DFT results

We ran PBE on the Ru₂IrAg (110) surface (space group Pmmm) (6.7 Å thick layer) and found that its work function Φ is 4.9 eV. We ran PBE on Ta₂W₂Mo (space group Fmm2) and found that its density of electronic states g(E) within roughly 0.2 eV on either side of the Fermi level is 0.553 states/eV per atom. When Ti₃TaSi₄ (space group Pmmm) is calculated with PBEsol, the average volume per atom is 15 A^3/atom. When the Ta₂WMo₂ (100) surface (space group C2/m) (13.0 Å thick layer) is calculated with PBEsol, the surface formation energy is 3.2 J/m^2. We ran PBEsol on the KNi₂Se₂ (100) surface (space group I4/mmm) (5.8 Å thick layer) and found that its density of electronic states g(E) within roughly 0.2 eV on either side of the Fermi level is 1.176 states/eV per atom. We ran HSE06@PBE on a two-dimensional crystal of W₃MoS₆Se₂ (space group Cm) (1-layer slab) and found that its theoretical lowest direct bandgap is 2.321 eV. When Ba6N2BiSb (space group P-6m2) is calculated with PBE, the crystallographic density D_x is 5.730 g/cm^3, the cell parameter a is 7.673 Å, the mean separation ⟨d⟩ between antimony and its 12 closest neighbors is 3.963 Å and the mean separation ⟨d⟩ between bismuth and its 12 closest neighbors is 3.965 Å. When Hf₃TiC₄ (space group Cmmm) is calculated with PBE, the cell parameter a is 6.485 Å, the unit-cell edge length b is 9.171 Å and the c lattice constant is 3.248 Å. When a neutral V_Al center (4-fold site) in Al₂NP (space group R3m) (biaxial ε_∥ = -1.5%, (0001) plane in the ordered lattice's basis, cell size 28 atoms, μ_i at pure-element values) is calculated with PBE (remark: doubtful: it includes the strain energy of another functional's geometry), the energy of formation is 0.9 eV. We ran PBEsol on InGaSb₂ (space group Cm) and found that its density of electronic states g(E) within roughly 0.4 eV on either side of the Fermi level is 0.387 states/eV per atom. When a two-dimensional crystal of B₄C₂TeSe is calculated with PBEsol (remark: doubtful: the cell and its end members may not have kept one structure), the mixing energy relative to isostructural B₂CTe and B₂CSe sheets is -0.522 meV per atom. When the (100) surface plane of niobium diphosphide (NbP₂) (space group C2/m) (3.9 Å thick layer) is calculated with rev-vdW-DF2, the work function Φ is 4.4 eV.